Simulation summary

## amorphous TiO$_{2}$ surface bearing 4.1 OH groups per nm², reaction MoCl5 → MoCl4* + Cl* at a full inhibitor layer of acetylacetone (enol) (bound by Hacac + OH* → C5H7O2* + H2O; 2.0 per nm²), less one molecule per cell,, 1.46 nm² supercell
HSE06-D3(BJ)//r2SCAN+rVV10 results
remark: not checked against measurements; from a constrained structure, not a true saddle; one patch of a glass that a learned potential made; the true top may be higher
energy of the transition state with respect to the separated reactants: -0.82 eV
E$_{a}$ from the adsorbed state: 0.56 eV
E$_{TS}$(inhibited) − E$_{TS}$(uninhibited), each at its best site: 0.75 eV

## the reaction AlH2(Cp)* → AlH(Cp)* + H* on Al/Co-terminated CoAl(110)
harmonic transition-state theory on optB88-vdW//rev-vdW-DF2 results
remark: the same calculation in rev-vdW-DF2 missed its lab check on barriers
log10(k$_{f}$/s⁻¹) at 200 °C: 12.8
log10(k$_{f}$/s⁻¹) at 300 °C: 12.8
log10(k$_{f}$/s⁻¹) at 400 °C: 12.9
log10 k$_{b}$ (s⁻¹ per site, unit coverages) at 300 °C: 12.6
log10 of the fraction of gas-phase collisions with the surface that lead to reaction at 300 °C: 0.0

## Al (space group Fm-3m), free-standing 1.15 nm thick (111) film, 5 atomic layers, with 7.3 N atoms/nm² adsorbed in an ordered layer on the top face, 300 K, current along [1-21]
RPBE on rescaled r2SCAN geometries results
remark: not checked against measurements
ballistic conductance per unit width at E − E$_{F}$ = -0.2 eV: 11.1 G₀/nm
ballistic conductance per unit width at E − E$_{F}$ = -0.1 eV: 12.1 G₀/nm
ballistic conductance per unit width at E − E$_{F}$ = +0.1 eV: 12.6 G₀/nm
ballistic conductance per unit width at E − E$_{F}$ = +0.2 eV: 12.0 G₀/nm

## MeOH adsorbed on fluorinated wurtzite ZnO(10-10), with 11.9 F per nm², molecular adsorbate, areal density 0.75 nm⁻²
r2SCAN+rVV10 results
remark: the surface is metastable, as it has a lower form
E$_{def}$(surface): 0.51 eV
ΔE$_{def}$ of the adsorbate: 0.07 eV
interaction energy (E$_{int}$) of the distorted fragments, adsorbate and surface: -1.63 eV
ΔE$_{c}$,nl on adsorption (nonlocal dispersion term): -0.19 eV
zero-point vibrational energy difference upon adsorption: 0.07 eV
maximum adsorbate vibrational wavenumber (harmonic approximation): 3143 cm⁻¹